DFT results

Mn3RhSe6 (space group R3) / r²SCAN / Mn 3d orbital occupancy per atom 5.3 / barycentre of the filled part of the Mn 3d band referenced to the Fermi energy -3.63 eV / Rh 4d orbital occupancy per atom 7.9 / barycentre of the filled part of the Rh 4d band referenced to the Fermi energy -2.86 eV / Se 4p orbital occupancy per atom 4.6 / barycentre of the filled part of the Se 4p band referenced to the Fermi energy -3.40 eV
Cu5Au2Zn5 (space group C2/m) / r²SCAN / first-neighbor distance r(Cu–Zn) 2.52 Å / distance between nearest copper atoms 2.58 Å / first-neighbor distance r(Au–Zn) 2.65 Å
Cu2Ag7 (space group C2/m) / r²SCAN / distance between nearest copper atoms 2.47 Å / first-neighbor distance r(Cu–Ag) 2.67 Å / distance between nearest silver atoms 2.88 Å
GeSiON2 (space group P21) / r²SCAN / principal component of the electric field gradient at the germanium site 2.97 ×10²¹ V/m² / η_Q(Ge) 0.47 / Ge NQCC (absolute value) 14.1 MHz / highest ν_NQR(Ge) 2.31 MHz / principal component of the electric field gradient at the silicon site -0.69 ×10²¹ V/m² / η_Q(Si) 0.17
K2CdZrSe4 (space group P2/m) / r²SCAN+rVV10 shifted to the HSE06 gap / n(0) 2.62 / high-frequency dielectric constant 6.87 / refractive index at 589 nm 3.11 / long-wavelength birefringence 0.353 / refractive-index anisotropy at 589 nm 0.764 / threshold energy for direct absorption of 1 per micrometer 1.39 eV
C18H14Cl4N2O6 (space group P-1) / r²SCAN+rVV10 / principal component of the electric field gradient at the nitrogen site -2.69 ×10²¹ V/m² / η_Q(N) 0.52 / N NQCC (absolute value) 1.33 MHz / highest ν_NQR(N) 1.17 MHz
MgVP2O7 (space group P-1) / r²SCAN+U / first-neighbor distance r(P–O) 1.50 Å / first-neighbor distance r(V–O) 2.04 Å / first-neighbor distance r(Mg–O) 2.07 Å
SrFeZr2N4 (space group Cmcm) / r²SCAN / elastic modulus c11 325 GPa / elastic modulus c12 96.4 GPa / elastic modulus c13 83.9 GPa / elastic modulus c22 339 GPa / elastic modulus c23 102 GPa / elastic modulus c33 319 GPa